Computed values

hybrid DFT (HSE06) predicts that CsBiO₂ (C2/c, #15) has a theoretical band gap of 3.4 eV.

DFT (r2SCAN) predicts that YFe2B6 (Immm) has a theoretical band gap of 0.0 eV.